Simulation summary

Within DFT-r2SCAN, Au2ZnSn (Pmmn) is found to have an imaginary part of the interband dielectric function at 0.5 eV of 70, an imaginary part of the interband dielectric function at 0.75 eV of 39, an imaginary part of the interband dielectric function at 1 eV of 39, an imaginary part of the interband dielectric function at 1.25 eV of 27, an imaginary part of the interband dielectric function at 1.5 eV of 18 and an imaginary part of the interband dielectric function at 2 eV of 20. CaIrZnAl (Amm2, no. 38) was studied in DFT-r2SCAN, where its PDOS(E_F) of calcium 3d orbitals per eV per atom of Ca equals 0.27, its PDOS(E_F) of iridium 5d orbitals per eV per atom of Ir equals 0.33, its PDOS(E_F) of zinc 3d orbitals per eV per atom of Zn equals 0.011 and its PDOS(E_F) of aluminum 3p orbitals per eV per atom of Al equals 0.50.